hydroxylated α-Al2O3(0001), with 15.3 bridging OH per nm², C atom (in a molecule with no bond to the surface; bonded to 3 H and C; one of 2 alike) of intact adsorbed SiMe3(NEt2), coverage 0.73 per nm² by r²SCAN on r²SCAN+rVV10 geometries => Bader charge of C (ground state) 0.08 e, Bader charge of C (with the core hole, counting its charge) -1.08 e, adsorbate's gain of Bader electrons with the core hole (which overstates the charge transfer) 0.05
α-cristobalite SiO₂(101) slab with single (Q3) silanols at a coverage of 4.9 nm⁻², C atom (in C9H17N2O3Ti; bonded to H and 2 C; C-C 1.34 to 1.47 Å) of the adsorbed product of the step O-Ti(C5H5)(NMe2)2* + O3 → O-Ti(NMe2)2(C5H5O3)* (earlier: TiCp(NMe2)3 binds at O-H and loses NMe2 as HNMe2), at a coverage of 0.61/nm² by r²SCAN on r²SCAN+rVV10 geometries (remark: the product may have lower forms) => Bader charge of C (ground state) -0.01 e, Bader charge of C (with the core hole, counting its charge) -1.19 e, adsorbate's gain of Bader electrons with the core hole (which overstates the charge transfer) 0.09